Simulation summary

wurtzite GaN (P63mc), Ca on Ga's site next to In on Ga's site, charge 0, spin 1/2, about C1 symmetry, nucleus: Ga with 4 N at 1.92 to 1.95 Å, 1.95 Å from the atom with the most spin / r²SCAN on HSE06 geometries / nuclear quadrupole coupling constant (NQCC) of gallium-69: 17.4 MHz / atomic spin population (Voronoi partitioning): -0.008 electrons
monoclinic Ga2O3, (In(Ga)–Mg(Ga)) defect complex, charge 0, spin 1/2, on the Ga site with 6 O at a mean 2.00 Å and the Ga site with 6 O at a mean 2.00 Å, about C1 symmetry, nucleus: Ga with 4 O at 1.81 to 1.91 Å, 1.91 Å from the atom with the most spin / r²SCAN on HSE06 geometries / nuclear quadrupole coupling constant (NQCC) of gallium-69: 28.9 MHz / atomic spin population (Voronoi partitioning): -0.006 electrons